DFT results

Crystal  Theory  Remark  Result
single Ni adatom at an A step (with a square microfacet) of Co(0001)  transition-state theory on r²SCAN+rVV10 with RPBE's prefactor  this method missed its lab check on barriers; only a scale, as the barrier is under 3 kT  adatom jump rate per path on the terrace at 100 °C 1.7e+11 s⁻¹; adatom jump rate per path on the terrace at 250 °C 3.8e+11 s⁻¹; adatom jump rate per path on the terrace at 400 °C 5.8e+11 s⁻¹
a single Co adatom at an A step (with a square microfacet) of Cu(111)  transition-state theory on PBEsol with r²SCAN+rVV10's prefactor  the same calculation in r2SCAN+rVV10 missed its lab check on barriers; only a scale, as the barrier is under 3 kT  adatom jump rate per path on the terrace at 25 °C 2.3e+11 s⁻¹; adatom jump rate per path on the terrace at 100 °C 3.4e+11 s⁻¹; adatom jump rate per path on the terrace at 250 °C 5.3e+11 s⁻¹; adatom jump rate per path on the terrace at 400 °C 6.8e+11 s⁻¹
single Ru adatom at an A-type step on Ru(0001)  transition-state theory on RPBE with PBEsol's prefactor  the same calculation in r2SCAN+rVV10 missed its lab check on barriers  adatom jump rate per path on the terrace at 25 °C 170 s⁻¹; adatom jump rate per path on the terrace at 100 °C 20000 s⁻¹; adatom jump rate per path on the terrace at 250 °C 4.7e+06 s⁻¹; adatom jump rate per path on the terrace at 400 °C 9.5e+07 s⁻¹
one Ru adatom at the triangular-microfaceted B step of the Ni(111) surface  transition-state theory on r²SCAN+rVV10 with RPBE's prefactor  this method missed its lab check on barriers; the adatom is metastable, as it's lower once it enters or rearranges the surface  adatom jump rate per path on the terrace at 25 °C 3e+10 s⁻¹; adatom jump rate per path on the terrace at 100 °C 7e+10 s⁻¹
one adsorbed Rh atom at an A-type step (square microfacet) of Rh(111) with an alternating Rh–Co step edge  transition-state theory on PBEsol  the same calculation in r2SCAN+rVV10 missed its lab check on barriers; the added element's arrangement is assumed  adatom jump rate per path on the terrace at 25 °C 5.3e+08 s⁻¹; adatom jump rate per path on the terrace at 100 °C 2.8e+09 s⁻¹; adatom jump rate per path on the terrace at 250 °C 2e+10 s⁻¹; adatom jump rate per path on the terrace at 400 °C 5.7e+10 s⁻¹
one Mo adatom at the triangular-microfaceted B step of the Ir(111) surface  transition-state theory on RPBE with r²SCAN+rVV10's prefactor  the same calculation in r2SCAN+rVV10 missed its lab check on barriers  adatom jump rate per path on the terrace at 25 °C 1400 s⁻¹; adatom jump rate per path on the terrace at 100 °C 110000 s⁻¹; adatom jump rate per path on the terrace at 250 °C 1.6e+07 s⁻¹; adatom jump rate per path on the terrace at 400 °C 2.5e+08 s⁻¹
a single Ag adatom at a B step (with a triangular microfacet) of Ag(111)  transition-state theory on PBEsol with r²SCAN+rVV10's prefactor  the same calculation in r2SCAN+rVV10 missed its lab check on barriers; only a scale, as the barrier is under 3 kT  adatom jump rate per path on the terrace at 25 °C 9.5e+10 s⁻¹; adatom jump rate per path on the terrace at 100 °C 1.6e+11 s⁻¹; adatom jump rate per path on the terrace at 250 °C 3e+11 s⁻¹; adatom jump rate per path on the terrace at 400 °C 4.1e+11 s⁻¹
Mo adatom at a close-packed step on Mo(110) with In at alternate step-edge sites  transition-state theory on PBEsol with r²SCAN+rVV10's prefactor  the same calculation in r2SCAN+rVV10 missed its lab check on barriers; the adatom is metastable, as it's lower once it enters or rearranges the surface; the added element's arrangement is assumed  adatom jump rate per path on the terrace at 25 °C 100 s⁻¹; adatom jump rate per path on the terrace at 100 °C 12000 s⁻¹; adatom jump rate per path on the terrace at 250 °C 2.6e+06 s⁻¹; adatom jump rate per path on the terrace at 400 °C 5.3e+07 s⁻¹
one W adatom at the triangular-microfaceted B step of the Pt(111) surface  transition-state theory on r²SCAN+rVV10 with PBEsol's prefactor  this method missed its lab check on barriers; the adatom is metastable, as it's lower once it enters or rearranges the surface; the slab's magnetism may be an artefact  adatom jump rate per path on the terrace at 25 °C 7.1e+06 s⁻¹; adatom jump rate per path on the terrace at 100 °C 1e+08 s⁻¹; adatom jump rate per path on the terrace at 250 °C 2.1e+09 s⁻¹; adatom jump rate per path on the terrace at 400 °C 1.2e+10 s⁻¹